DFT results

Q: What does r2SCAN+rVV10 give for C6N2Se2S2Cl2 (P21/c)?
A: The bulk modulus B is 20 GPa.